Calculated properties

Calculations on MnGe2 [I4/mcm] with r2SCAN yield a volume of 15 Å³ per atom.

With r2SCAN+rVV10, we obtain for Cs3PrSb2O6 [P-3m1] a volume of 23 Å³ per atom.

Calculations on NdTiBi3 [Pbcm] with r2SCAN+rVV10 yield a volume of 28 Å³ per atom.

With r2SCAN, we obtain for Ca2Hf3O8 [C2/m] a volume of 14 Å³ per atom.

With r2SCAN, we obtain for Ta5Ge3 [I4/mcm] a volume of 16 Å³ per atom.

With r2SCAN, we obtain for Ti2Fe4Al3 [R-3m] (spin-restricted) a volume of 13 Å³ per atom.

With r2SCAN, we obtain for V6W3Mo [P21/m] a volume of 14 Å³ per atom.

Calculations on AgCr3O8 [C2/m] with r2SCAN+U yield a volume of 13 Å³ per atom.

With HSE06, we obtain for CsAsO3 [Pbcm] a volume of 24 Å³ per atom.

With r2SCAN, we obtain for YSc3O [P21/c] a volume of 21 Å³ per atom.

Calculations on MnFeSiO4 [Pnma] with r2SCAN+U yield a volume of 11 Å³ per atom.

Calculations on ScCrO3 [Pnma] with r2SCAN+U+rVV10 yield a volume of 10 Å³ per atom.